* CH2CF2/Rh(100) adsorption system: detailed balance with unit sticking on RPBE//rev-vdW-DF2 (remark: the same calculation in rev-vdW-DF2 missed its lab check on binding energies) log10(k_des/s⁻¹) at 200 °C 11.4, log10(k_des/s⁻¹) at 300 °C 12.3, log10(k_des/s⁻¹) at 400 °C 12.9
* NO on η2-CuAl(001), Al/Cu termination, axes chosen so that b < c < a: detailed balance with unit sticking on r2SCAN+rVV10//rev-vdW-DF2 (remark: the same calculation in rev-vdW-DF2 missed its lab check on binding energies) log10(k_des/s⁻¹) at 200 °C -10.2, log10(k_des/s⁻¹) at 300 °C -5.5, log10(k_des/s⁻¹) at 400 °C -2.2
* Al(C2H5)2F on the Al-terminated (110) surface of D0₂₃ ZrAl3: detailed balance with unit sticking on r2SCAN+rVV10//rev-vdW-DF2 (remark: the same calculation in rev-vdW-DF2 missed its lab check on binding energies; some starts fell apart, so it may be short-lived) log10(k_des/s⁻¹) at 200 °C -1.7, log10(k_des/s⁻¹) at 300 °C 1.7, log10(k_des/s⁻¹) at 400 °C 4.2
* AlHI2 adsorbed on Al-terminated NiAl(100): detailed balance with unit sticking on RPBE//rev-vdW-DF2 (remark: the same calculation in rev-vdW-DF2 missed its lab check on binding energies) log10(k_des/s⁻¹) at 200 °C -3.1, log10(k_des/s⁻¹) at 300 °C 0.4, log10(k_des/s⁻¹) at 400 °C 2.8